DFT results

rev-vdW-DF2 run on Ru(CH3)Cl3 on Ru(0001) finished: maximum Ru-Cl bond length within the adsorbate = 2.56 angstrom